Computed values

tetragonal Cu5 Mn1 Sb1 in No. 123 by r2SCAN → DOS within ~0.2 eV of E_F 0.381 states/eV per atom, DOS spin polarization near E_F -13.79 %, largest single-site spin moment (m_max) 4.009 Bohr magnetons, orbital part of the moment on the most strongly magnetic element 0.008 Bohr magnetons
Sc4AlInSi4 in P4/m by r2SCAN+rVV10 → mean atomic volume 17.9 A^3/atom